DFT results

formula & space group & case & functional & remark & result \\
\hline
one Nb atom on a free-standing trigonal-prismatic (1H) MoS$_2$ monolayer lacking one S atom in the upper face and the S atom directly beneath it & - & at its adsorption site & r²SCAN+rVV10 & - & Nb Bader charge 0.92 e; Hirshfeld magnetic moment of Nb 0.03 μB; total magnetization 1 μB; nearest-neighbor Nb–Mo distance 2.51 Å; nearest-neighbor Nb–S distance 2.62 Å \\
an extra Nb atom in amorphous Ti42C17N41 & - & relaxed from the largest voids, mean over sites & r2SCAN meta-GGA & a learned potential made the glass & q$_{Bader}$(Nb) at the energy minimum 1.66 e; V$_{Bader}$(Nb) at the energy minimum 13.1 Å³; m_Nb at the local minimum 0.0 μB; first-neighbour distance of the Nb atom at its local energy minimum 2.10 Å \\
Nb adatom on pristine freestanding monolayer h-BN & - & at its adsorption site & r²SCAN+rVV10 & - & Nb Bader charge 0.21 e; Hirshfeld magnetic moment of Nb 4.32 μB; total magnetization 5 μB; nearest-neighbor Nb–N distance 2.34 Å \\
Ru & P63/mmc & Nb on Ru's site at the coherent twin boundary on (10-11) & r2SCAN meta-GGA & - & Bader charge of Nb on the tighter site in the fault plane 1.28 e; shortest Nb–neighbor bond length on the tighter site in the fault plane 2.546 Å; Bader charge on Nb in the bulk-like region far from the fault 1.32 e; distance between Nb and its closest neighboring atom, far from the fault 2.676 Å; relaxation volume far from the fault 4.1 Å³ \\
bare RuAl(110) & - & Nb atom (in Cl3Nb; bonded to 3 Cl, and to 2 Ru and 2 Al of the surface) of reacted NbCl5 (split into Cl3Nb (on Al and Ru) and 2 × Cl (on Al and Ru)), coverage 1.00 per nm² & r²SCAN on r²SCAN+rVV10 geometries & other products may be lower & Nb Bader charge (ground state) 1.71 e; QTAIM charge of Nb in the presence of the core hole, including the hole's charge 1.29 e; change in adsorbate Bader electron population from the ground state to the core-hole state (overestimates electron transfer) 1.26 \\
Nb substituted at the Ta position in non-crystalline Ta$_4$N$_5$ & - & averaged over sites & r2SCAN meta-GGA & a learned potential made the glass & Nb Bader charge 1.75 e; Bader volume of Nb 12.4 Å³; magnetic moment of Nb 0.0 μB; distance between Nb and the closest atom 2.08 Å \\
cubic aluminium & Fm$\bar{3}$m & Nb_Al at the ISF on the (111) plane & r²SCAN (VASP) & - & Bader charge of Nb at the site nearest the fault plane -0.3 e; closest niobium–aluminum contact at the position nearest the plane of the fault 2.801 Å; distance of the Nb atom from its nominal position when occupying the site nearest the fault plane 0.08 Å; Bader charge on Nb in the bulk-like region far from the fault -0.4 e; smallest niobium–aluminum separation well away from the fault 2.815 Å; off-center displacement of Nb far from the fault 0.00 Å \\